| Formula | System | Method | Remark | Result |
|---|---|---|---|---|
| a-HfO2 slab with 6.7 surface OH per nm² | inhibitor layer of aniline (bound by aniline + OH* → C6H6N* + H2O), in-plane cell area 1.19 nm² | ωB97M-V//r2SCAN+rVV10 | r2SCAN+rVV10 missed its lab check on layers' densities and losses; one patch of a glass that a learned potential made | differential reaction energy per molecule between coverages of 0 and 0.8 nm⁻² 0.19 eV; differential reaction energy per molecule between coverages of 0.8 and 1.7 nm⁻² 0.17 eV; differential reaction energy per molecule between coverages of 1.7 and 2.5 nm⁻² 0.21 eV; differential reaction energy per molecule between coverages of 2.5 and 3.3 nm⁻² 0.26 eV |
| clean Cu(111) | inhibitor layer of methanesulfonic acid (bound by MeSO3H → CH3SO3* + ½ H2), in-plane cell area 1.48 nm² | rev-vdW-DF2//r2SCAN+rVV10 | r2SCAN+rVV10 missed its lab check on layers' densities and losses | differential reaction energy per molecule between coverages of 0 and 0.7 nm⁻² -0.95 eV; differential reaction energy per molecule between coverages of 0.7 and 1.3 nm⁻² -0.88 eV; differential reaction energy per molecule between coverages of 1.3 and 2 nm⁻² -0.87 eV; differential reaction energy per molecule between coverages of 2 and 2.7 nm⁻² -0.90 eV; differential reaction energy per molecule between coverages of 2.7 and 3.4 nm⁻² -0.98 eV; differential reaction energy per molecule between coverages of 3.4 and 4 nm⁻² -1.06 eV |